2H-WSe2, Ru_W center, 1 out of 8
functional: DFT (LDA)
remark: doubtful: the moment doesn't fit the electron count, so bands are partly filled on this k-mesh
total magnetic moment per cell: 0.922 μ_B
maximum spin magnetic moment on a single atom: 0.409 μ_B

CdHg2SeTe2 (space group C2), Ag substituting for Hg (next to 2 Se and 2 Te), 1 in 10
functional: DFT-HSE06
remark: doubtful
total magnetic moment per cell: 0.250 μ_B
maximum spin magnetic moment on a single atom: 0.029 μ_B

SrLa2ZrO6 (space group R3), neutral Sr_La center (site 1 of 2), 70-atom supercell
functional: DFT-r2SCAN
total magnetic moment per cell: 1 μ_B
maximum spin magnetic moment on a single atom: 0.085 μ_B

scheelite-type SrMoO4, K_Sr center, 1 out of 8
functional: DFT-r2SCAN
total magnetic moment per cell: 0.999 μ_B
maximum spin magnetic moment on a single atom: 0.055 μ_B

CdInAlSe4 (space group I-4), P_Se center, 1 out of 20
functional: DFT (LDA)
total magnetic moment per cell: 1 μ_B
maximum spin magnetic moment on a single atom: 0.648 μ_B

CuRhSnSe4 (space group Imma), Ti substituting for Rh, 1 in 4
functional: TPSSh
remark: doubtful
total magnetic moment per cell: 0.500 μ_B
maximum spin magnetic moment on a single atom: 0.430 μ_B

SbTe (space group P-3m1), Pd substituting for Sb (site 2 of 3), 1 in 24
functional: BEEF-vdW
remark: doubtful
total magnetic moment per cell: 0.954 μ_B

Cu2CoSnSe4 (space group I-42m), vanadium dopant on a tin site, 1 out of 4
functional: DFT (LDA)
remark: doubtful: the moment doesn't fit the electron count, so bands are partly filled on this k-mesh
total magnetic moment per cell: 0.699 μ_B
maximum spin magnetic moment on a single atom: 1.483 μ_B